triclinic CuCm2(SO4)2(TeO3)2 (P-1) | r²SCAN | formation enthalpy: -1.91 eV per atom
C19H16N2 (P-1) | r2SCAN+rVV10 | V/N: 9.1 Å³ per atom
orthorhombic Li5 O9 P2 V1 (Ibam) | r2SCAN+U | EFG Vzz (V): -7.01 ×10²¹ V/m² | vanadium electric field gradient (EFG) asymmetry parameter: 0.68 | absolute value of eQV_zz/h at the vanadium nucleus: 8.82 MHz | highest pure quadrupole resonance frequency of vanadium: 1.80 MHz | EFG Vzz (P): 1.05 ×10²¹ V/m² | phosphorus electric field gradient (EFG) asymmetry parameter: 0.89
tetragonal Nb4 O6 Sr1 (P4/mmm) | r²SCAN | plasma frequency ωp: 3.34 eV | Fermi-surface rms average of vF: 5.15 ×10⁵ m/s | product of electrical resistivity ρ and carrier mean free path λ: 23.4 ×10⁻¹⁶ Ω m² | smallest principal plasma frequency: 3.08 eV | largest intraband plasma frequency: 3.46 eV | ρ0λ along the best axis: 23.0 ×10⁻¹⁶ Ω m²
trigonal Al1 Eu1 O6 Te1 (P312) | r2SCAN shifted to the HSE06 gap | lowest photon energy with direct absorption coefficient α_dir ≥ 1 μm⁻¹: 3.37 eV | calculated absorption onset relative to the band gap: 0.01 eV | lowest photon energy with direct absorption coefficient α_dir ≥ 10 μm⁻¹: 3.44 eV | α_dir(589 nm): 0.00 per μm | theoretical maximum power conversion efficiency of a 0.5 μm thick solar cell from direct absorption: 1.8 %
MgMo2O5 (Cmcm) | r2SCAN+U | Pugh ratio (K/G): 2.81 | longitudinal sound velocity vL: 7.10 km/s | transverse acoustic velocity: 3.49 km/s | mean acoustic wave velocity: 3.92 km/s | T_Debye: 502 K | glass limit of κ_lat: 1.4 W m⁻¹ K⁻¹
orthorhombic Ba2 Se7 Sr1 Th1 (Imm2) | HSE | calculated smallest valence-to-conduction band separation at the same k-point: 1.55 eV | calculated band gap including spin-orbit coupling: 1.49 eV | calculated lowest direct energy gap with spin–orbit effects: 1.50 eV
tetragonal Co1 Ti3 Zn2 (P4/mmm) | r²SCAN | interband ε2 averaged over 800–2500 nm: 29
monoclinic Ca3 La1 O12 V4 (Pm) | r2SCAN+U | 11 component of the elastic stiffness tensor in Voigt notation: 320 GPa | 12 component of the elastic stiffness tensor in Voigt notation: 127 GPa | 13 component of the elastic stiffness tensor in Voigt notation: 138 GPa | 22 component of the elastic stiffness tensor in Voigt notation: 309 GPa | 23 component of the elastic stiffness tensor in Voigt notation: 124 GPa | 33 component of the elastic stiffness tensor in Voigt notation: 313 GPa
monoclinic In1 K1 S2 (C2/c) | r2SCAN+rVV10 | energy above hull (E_hull): 0.0 meV atom⁻¹ | energy of cohesion: 3.59 eV per atom | crystal density: 3.27 g cm⁻³
hexagonal As4 Rh6 Y1 (P-6m2) | r²SCAN | 11 component of the elastic stiffness tensor in Voigt notation: 299 GPa | 12 component of the elastic stiffness tensor in Voigt notation: 142 GPa | 13 component of the elastic stiffness tensor in Voigt notation: 148 GPa | 33 component of the elastic stiffness tensor in Voigt notation: 270 GPa | 44 component of the elastic stiffness tensor in Voigt notation: 43.8 GPa
ScPSe2S2 (P-1) | HSE | calculated smallest valence-to-conduction band separation at the same k-point: 2.32 eV | calculated band gap including spin-orbit coupling: 2.23 eV
monoclinic Ag2 Ba6 O1 (P21/c) | r²SCAN | formation enthalpy: -0.69 eV per atom
NH4Sm(C2O4)(SO4)·H2O (P21/c) | r2SCAN+rVV10 | minimum H–O interatomic distance: 0.97 Å | minimum N–H interatomic distance: 1.02 Å | minimum C–O interatomic distance: 1.25 Å | minimum S–O interatomic distance: 1.47 Å | minimum Sm–O interatomic distance: 2.37 Å
rhombohedral Sb4 Sn3 Zn1 (R3m) | r2SCAN+rVV10 | reflection dip wavelength λ_dip: 670 nm | dip reflectance: 38 %
monoclinic Eu5 I3 O10 Se2 (C2/m) | r²SCAN | Fermi-level density of states: 0.55 per eV per atom